Computed values

LDA predicts that CrS2 (I-42d) (remark: doubtful: it includes the strain energy of another functional's geometry) has an energy relative to the 1T phase of 277.0 meV per atom.

HSE12 gives PdSe2 (Pa-3) (remark: doubtful: it includes the strain energy of another functional's geometry) an energy relative to the 1T phase of 24.31 meV per atom.